Calculated properties

formula, space group, case, functional, remark, result
zinc oxide, -, "Cr-on-Zn substitution, charge +2, 2 unpaired electrons", r²SCAN, -, Cr off-site displacement Δr 0.01 Å
monoclinic ZrO2, P21/c, "Ge on Zr's site next to Nb on Zr's site, charge -2, spin 1/2, about C1 symmetry, nucleus: Ge with 3 O at 1.95 to 2.02 Å, part of the defect, 3.09 Å from the atom with the most spin", r2SCAN on HSE06 geometries, -, ⁷³Ge quadrupolar coupling constant 49.8 MHz; N↑ − N↓ in the atom's Voronoi cell 0.000 electrons
OH adsorbed on Co(0001) bearing a monolayer H overlayer in fcc hollows, -, "coverage 1.19 per nm², intact", r2SCAN+rVV10, "not checked against measurements; at best metastable, as a reacted form is lower in r2SCAN+rVV10; a bond of the surface opens", ΔE_ads (negative means binding) -2.18 eV
diffusion of the Si vacancy along the coincidence interface of Si-terminated CoSi2(111) with two sheets of graphene, -, "matched at 3:7 surface cells, rotated by 10.9°, graphene strained by 0.1% and 0.1%", r2SCAN+rVV10, the same calculation in r2SCAN missed its lab check; an idealized interface, E_seg relative to the same defect in bulk CoSi2 (negative = bound) -0.83 eV
an N dangling bond (backed by two Si and one Al) with added H near the interface of Si3N4 on the polar faces of Al0.25Ga0.75N, -, "1.1 Å into the amorphous Si3N4 from interface 1, the metal face, (0001), of Al0.25Ga0.75N against Si3N4", HSE06, one site in one model, integrated spin density in charge state 0 0.00 μ_B
ditantalum silicide, I4/mcm, "free-standing (100) slab, 0.41 nm thick,, 4 atomic layers, both faces Si-terminated", RPBE on rescaled r2SCAN geometries, -, "electronic density of states at the Fermi energy, N(E_F) 0.924 states/(eV atom)"
dimolybdenum carbide, Pbcn, "Pd diffusion via vacancies, on Mo's site, paired with a vacancy of Mo, axes a < c < b", PBEsol on r2SCAN geometries, the same calculation in r2SCAN missed its lab check, diffusion activation energy at constant vacancy concentration 2.52 eV
amorphous-phase ZrSiO4, -, "one triplet O2 molecule, at one cell's bottleneck, in a ring of 3 Zr, 2 Si and 5 O atoms, centred 1.95 Å from the nearest atom of the undisturbed glass, closest contact O to O 2.35 Å", rev-vdW-DF2 on r2SCAN+rVV10 geometries, not checked against measurements; a learned potential made the glass; bonds of the glass change; the search can miss sites where the gas takes an electron or reacts, "bottleneck energy of the easiest permeation path through the glass, relative to the permeant in vacuum 1.70 eV; energy barrier for diffusion along the easiest path through the glass (highest point minus lowest-energy site) 1.51 eV"
P21/c ZrO2 co-doped with 6.25% Al on the cation sublattice and 3.12% H on the anion sublattice, -, "stress-free, one quasi-random Zr30Al2O62H2 cell", r2SCAN+rVV10, not checked against measurements, "bulk modulus (Voigt–Reuss–Hill average) 186 GPa; Hill shear modulus, G_H 87 GPa"
Al(N(CH3)2)2Cp adsorbed on Al-terminated D023-ZrAl3(110), -, -, detailed balance with unit sticking on RPBE//rev-vdW-DF2, the same calculation in rev-vdW-DF2 missed its lab check on binding energies, base-10 logarithm of the desorption rate constant in s⁻¹ at 200 °C 10.2; base-10 logarithm of the desorption rate constant in s⁻¹ at 300 °C 12.0; base-10 logarithm of the desorption rate constant in s⁻¹ at 400 °C 13.3
ordered Hf0.5Zr0.5O2, Pc, "Ti-on-Hf substitution neighboring an Al-on-Zr substitution, an ordered alloy, in its lowest form at each charge", r²SCAN, not checked against measurements, "defect relaxation volume in charge state -1 at E_F = E_VBM -4.8 Å^3; ΔV_rel (q = -1, E_F = E_C) -6.9 Å^3; strain derivative of the defect formation energy, dE_f/dε, for biaxial tension in the (001) plane, q = -1, E_F at the VBM 92 meV/%; ∂E_form/∂ε for [100] uniaxial loading with free lateral relaxation, tensile strain positive, charge -1, Fermi energy at the VBM -23 meV/%"
a-InGaO (In:Ga = 3:1), -, "O atom (bonded to 4 In; 3.46 Å from the defect) at an O vacancy (charge +2; the missing O was bonded to 2 In and 2 Ga; nearest metals Ga at 2.0 Å, Ga at 2.1 Å, In at 2.6 Å, In at 2.7 Å and In at 3.6 Å)", r²SCAN, such values missed their lab check; a learned potential made the glass, ¹⁷O quadrupolar coupling constant C_Q -1.61 MHz; quadrupolar asymmetry parameter η_Q 0.45
BHF2(a) → BHF(a) + F(a) on the Pt(111) facet, -, -, harmonic transition-state theory on optB88-vdW//rev-vdW-DF2, "the same calculation in rev-vdW-DF2 missed its lab check on barriers; only an estimate, as no saddle converged; further bonds break past the saddle", base-10 logarithm of the forward reaction rate constant in s⁻¹ at 200 °C -1.0; base-10 logarithm of the forward reaction rate constant in s⁻¹ at 300 °C 1.3; base-10 logarithm of the forward reaction rate constant in s⁻¹ at 400 °C 3.0; log₁₀ of the surface reaction probability per collision from the gas phase at 300 °C -12.1
amorphous InGaZnO_x (In/Ga/Zn molar ratio 5/1/6), -, "Zn atom (bonded to 4 O; 3.11 Å from the defect) at interstitial H (charge -1; as H on metal; nearest metals Zn at 1.6 Å, In at 2.6 Å, Zn at 2.7 Å, Ga at 3.1 Å and Zn at 3.1 Å)", r²SCAN, such values missed their lab check; a learned potential made the glass; usually not the lowest form at this charge; includes a lasting rearrangement of the glass, nuclear quadrupole coupling constant C_Q of ⁶⁷Zn 18.3 MHz; quadrupolar asymmetry parameter η_Q 0.60
single adatom of Mn on a one-layer-thick MoSe2 sheet, -, -, r2SCAN+rVV10, -, "distance to the closest Se atom at the transition state for the easiest surface hop 2.66 Å; saddle-point height over the outermost atom of the clean surface, lowest-energy hopping path 2.09 Å; Bader charge at the saddle point for the most favorable hop 0.59 e; magnitude of the adatom's Hirshfeld magnetic moment (spin only) at the easiest hop's transition state 5.33 μ_B"
H/Si(110) (H-capped everywhere but the reacting site), -, "band of the bend of SiH bonded to three Si (8 modes per cell) beside the reacting site before the step GaCl3(g) → GaCl2* + Cl* (at two bonded surface atoms (bare Si and bare Si)), 1.3 nm² cell", rev-vdW-DF2, not checked against measurements, "infrared intensity I_⊥ (per cell, field perpendicular to the surface plane) 4.6 km/mol"
"heavily selenium-doped GaP (F-43m, 1.5×10²¹ dopant atoms/cm³ on 6.25% of the phosphorus sites)", -, "periodic array of neutral dopants, at the undoped r2SCAN lattice, no spin-orbit coupling", HSE06 on r2SCAN geometries, this method missed its lab check, optical effective mass for the same electron doping modeled by a rigid Fermi-level shift in the undoped host 0.411 m₀; unscreened plasmon energy of the undoped host at matched electron density in the rigid-band approximation (RBA) 2.28 eV
hexagonal La2O3, P-3m1, "Al on La's site next to N on O's site, charge +4, at a 4-fold site of O, C1 symmetry, local vibrational mode: the 4th highest of 6", r²SCAN, "its lab check passed, but had no case like this", vibrational frequency in the harmonic approximation 705 cm^-1
aluminum nitride, -, "Y-on-Al substitution neighboring a B-on-Al substitution, charge +1, spin 1/2, about Cs symmetry, nucleus: Al with 4 N at 1.87 to 1.89 Å, 4.61 Å from the atom with the most spin, mean of 2 alike", DD-PBE0 on HSE06 geometries, -, ²⁷Al quadrupolar coupling constant -1.48 MHz; N↑ − N↓ in the atom's Voronoi cell 0.004 electrons
polar o-phase (Pca21) ZrO2 (001) film with 6 layers of metal ions and vacuum on both sides, -, "polar axis c, 1×2 cell, with 2 × (OH⁻ added on the positive face and H⁺ added on the negative face), doped with 2 Ga for Zr and 1 O vacancy per 53 Å² cell, dopants in the outermost cation layer at the polarization's negative face", r2SCAN+rVV10, not checked against measurements, mean effective co-ordination number of gallium 3.95; average Ga bond length 1.867 Å; average Bader charge of Ga 1.89 e; closest Ga···Ga contact distance 4.07 Å; smallest separation between gallium and a vacant oxygen site 2.46 Å; change in bond vectors far from the dopant atoms (mean) 0.01 Å
reaction of HCl with GeH(SiH3)2–OH (model compound for SiGe) that cleaves the Ge–O linkage in aqueous solution, -, "3 further explicit waters, etchant at 1 mol/L, its parts already together, associative path", r2SCAN-D4/SMD//B3LYP-D4, this method missed its lab check, "Gibbs free energy of activation ΔG‡ at 25 °C for the greatest climb from the reactants or any previously reached minimum 17.6 kJ mol⁻¹; log₁₀(k_TST/s⁻¹) per bond (25 °C, [preassociated etchant] = 1 M) 9.7"
amorphous-phase Al2SiO5, -, one Kr atom, r2SCAN+rVV10, "not checked against measurements; a learned potential made the glass; in some cells counted from a lower form of the glass, or one of the path's saddles is unconfirmed, so the barrier may be too low", "median diffusion barrier over 5 cells (highest point on the lowest-barrier path through the glass, relative to the lowest-energy site) 3.53 eV; E_top − E_site for diffusion, ZPE included (highest point of the easiest path through the glass above the lowest-energy site, 5-cell median) 3.54 eV"
Pt(OH)F5 + H2O → Pt(OH)2F4 + HF (gas-phase protonolysis), -, -, transition-state theory with Eckart tunneling on CCSD(T)//ωB97X-D3(BJ), "the same calculation in ωB97M-V missed its lab check on rates; strong spin-orbit coupling is left out; its basis overbinds saddles with such heavy atoms, so the barrier is probably too low", log10(k_∞/cm³ molecule⁻¹ s⁻¹) at 100 °C -16.3; log10(k_∞/cm³ molecule⁻¹ s⁻¹) at 200 °C -15.5; log10(k_∞/cm³ molecule⁻¹ s⁻¹) at 300 °C -14.9; log10(k_∞/cm³ molecule⁻¹ s⁻¹) at 400 °C -14.5
amorphous InGaZnO_x (In/Ga/Zn molar ratio 1/2/1), -, "Ga atom (bonded to 4 O at 1.80 to 1.88 Å), defect-free, quenched sample 8", r²SCAN, "such values missed their lab check; a learned potential made the glass; the sign means little, as η is near 1", ⁷¹Ga quadrupolar coupling constant C_Q -19.6 MHz; quadrupolar asymmetry parameter η_Q 0.94